Computed values

* CaV2O2F8 [C2/m]: r²SCAN+rVV10 electron mass within layers 10 m_e, electron density of states mass 15 m_e, effective density of conduction states at 300 K 1.4e+21 per cm³, distance to the next conduction band 0.00 eV, hole mass 4.3 m_e, hole mass within layers 3.8 m_e
* FePtBr6 [C2/c]: r²SCAN+U+rVV10 electron mass within layers 3.4 m_e, electron density of states mass 5.6 m_e, effective density of conduction states at 300 K 3.3e+20 per cm³, distance to the next conduction band of its spin 0.00 eV, hole mass 9.4 m_e, hole mass within layers 7.0 m_e
* SnS2O6F2 [#14]: r²SCAN+rVV10 electron mass within layers 1.3 m_e, electron density of states mass 1.9 m_e, effective density of conduction states at 300 K 6.5e+19 per cm³, distance to the next conduction band 0.00 eV, hole mass 1.8 m_e, hole mass within layers 1.7 m_e
* CaHAsO4·2H2O [#9]: r²SCAN+rVV10 electron mass within layers 0.53 m_e, electron density of states mass 0.52 m_e, effective density of conduction states at 300 K 9.5e+18 per cm³, distance to the next conduction band 1.67 eV, hole mass 11 m_e, hole mass within layers 7.5 m_e
* GeSbSe [#52]: r²SCAN+rVV10 electron mass within layers 0.34 m_e, electron density of states mass 0.79 m_e, effective density of conduction states at 300 K 1.8e+19 per cm³, distance to the next conduction band 0.00 eV, hole mass 1.1 m_e, hole mass within layers 1.1 m_e
* C7H6AgN5 [P21/c]: r²SCAN+rVV10 electron mass within layers 2.5 m_e, electron density of states mass 1.9 m_e, effective density of conduction states at 300 K 6.8e+19 per cm³, distance to the next conduction band 0.08 eV, hole mass 12 m_e, hole mass within layers 25 m_e
* SnN2Se2 [#12]: r²SCAN+rVV10 electron mass within layers 0.33 m_e, electron density of states mass 1.5 m_e, effective density of conduction states at 300 K 4.8e+19 per cm³, distance to the next conduction band 2.53 eV, hole mass 0.64 m_e, hole mass within layers 0.43 m_e
* MnPSe3 [C2/m]: r²SCAN+rVV10 electron mass within layers 0.70 m_e, electron density of states mass 2.1 m_e, effective density of conduction states at 300 K 7.5e+19 per cm³, distance to the next conduction band of its spin 0.23 eV, hole mass 1.3 m_e, hole mass within layers 1.6 m_e